[DFT-r2SCAN] Co4CuGa5 (110) surface in P4/mmm, 6.0 Å slab (remark: doubtful): ⟨dNN⟩ = 2.473 angstrom, geometric slab thickness excluding atomic radii = 4.477 angstrom, minimum distance between any two atoms = 2.430 angstrom
[DFT-HSE06] YSi2 in P6/mmm, (10-11) surface, 13.1 Å film: near-Fermi-level density of states (DOS, window half-width ≈ 0.2 eV) = 0.462 states/eV per atom
[DFT-r2SCAN] YV2Pd9 in P4/mmm, In-for-Pd substitution (In(Pd)) (site 2 of 4), substituted fraction x = 1/18: substitution energy E_sub = -0.7 eV
[DFT-r2SCAN] Al5As2Sb3 in Cm, (010) surface, 8.4 Å film: surface energy = 0.7 J/m²
[DFT-PBEsol] Co3CuAl4 in P4/mmm: second-order elastic constant C33 = 241.1 GPa, second-order elastic constant C44 = 137.8 GPa, Voigt-Reuss-Hill Poisson ratio ν_VRH = 0.249, longitudinal acoustic velocity (polycrystalline average) = 7.116 km/s, transverse elastic wave velocity in the polycrystal = 4.115 km/s, elastic Debye temperature θD = 600.1 K
[DFT-r2SCAN] KMgCuS2 in P2/c, neutral missing Mg atom (VMg), 40-atom supercell: computed widest band gap in the vicinity of the Fermi level = 2.571 eV, computed HOMO-LUMO gap = 0.000 eV
[HSEsol] CaRuBN in P4/nmm: computed band-gap energy = 0.0 eV
[r2SCAN+rVV10] A15 Mo3Ge: near-Fermi-level density of states (DOS, window half-width ≈ 0.4 eV) = 0.482 states/eV per atom
[DFT-PBEsol] Ti2Te in I4/mmm: E_form = -0.5 eV atom⁻¹
[DFT-HSE06] Be6CdHgS8 in F-43m: V/N = 17 Å^3/atom
[BEEF-vdW] CoO (11-20) surface in P63mc, 8.6 Å slab (remark: not the ground state): maximum local spin moment = 2.055 μB
[HSE12] Mg6NiO8 in Fm-3m: hole effective mass (harmonic mean over directions) = 1.324 m_0, isotropic shear modulus μ (Hill approximation) = 118.4 GPa, E_VRH = 284.9 GPa, second-order elastic constant C11 = 301.9 GPa, second-order elastic constant C12 = 89.18 GPa, second-order elastic constant C44 = 127.1 GPa
[DFT-r2SCAN] Hf3Si2, (101)-oriented slab, thickness: approx. 8 Å: near-Fermi-level density of states (DOS, window half-width ≈ 0.2 eV) = 0.730 states/eV per atom
[DFT-HSE06] ZnV2O4 in I41/amd, Pd substituting for Zn, 1 in 4 (remark: not the ground state): near-Fermi-level density of states (DOS, window half-width ≈ 0.4 eV) = 0.009 states/eV per atom, net magnetic moment of the simulation cell (spin only) = 14 μB, maximum local spin moment = 1.637 μB
[PBEsol+DMFT] MnPt3Al2 in P4/mmm, Ga substituting for Pt (next to 8 Al and 4 Pt), 1 in 12: maximum long-time d-shell magnetic moment in the paramagnetic phase = 3.855 μB, largest unscreened (instantaneous) d-shell local moment = 3.953 μB
[HSE03] Zr2Co3Al in P63/mmc: near-Fermi-level density of states (DOS, window half-width ≈ 0.4 eV) = 0.627 states/eV per atom
[vdW-DF3-opt1] HfCuGe2 (100) surface in P4/nmm, 9.4 Å slab: near-Fermi-level density of states (DOS, window half-width ≈ 0.2 eV) = 0.530 states/eV per atom
[optB86b-vdW] Sr2SnI6 in C2/m, 2D form, 1 monolayer: electron affinity χ = 3.8 eV
[vdW-DF-cx] Au4In3Sb3 in P3m1: near-Fermi-level density of states (DOS, window half-width ≈ 0.4 eV) = 0.401 states/eV per atom
[DFT-r2SCAN] WPt3Cu2 in P4/mmm: V/N = 14 Å^3/atom
[DFT-HSE06] Hf2CrB6 in P-31m, Ta-for-Hf substitution (TaHf), substituted fraction x = 1/6: substitution energy E_sub = 0.4 eV
[rMS-RPBEl] La2PtAl3 in R-3m: near-Fermi-level density of states (DOS, window half-width ≈ 0.4 eV) = 0.567 states/eV per atom
[DFT-HSE06] CaPt3P in I4mm, neutral P vacancy, 25-atom cell: near-Fermi-level density of states (DOS, window half-width ≈ 0.4 eV) = 0.277 states/eV per atom
[WC] Ba2OHI, (100)-oriented slab, thickness ≈ 12 Å, indices referred to the ordered cell, Pb substituted for the outermost Ba: E_vac − E_VBM = 4.5 eV